Calculated properties

Crystal & Symmetry & Theory & Remark & m_h* (harmonic average over directions) [m₀] \\
\hline
C4H6N2O4 & P-1 & DFT-LDA & doubtful & 3.358 \\